DFT results

Compound & Symmetry & Case & Theory & Remark & Result \\
\hline
tetragonal pentamolybdenum trisilicide & - & Fe in dilute solid solution & r²SCAN & it replaces Mo; with a chemical potential of -0.31 eV for the replaced atom & solution energy relative to the elemental solute 0.12 eV \\
CuCdAlTe3 & Cm & Cd on Cu's site & HSE & - & charge-state transition level (0/+1) referenced to the VBM 1.49 eV; charge-state transition level (0/+1) under the CBM 0.02 eV \\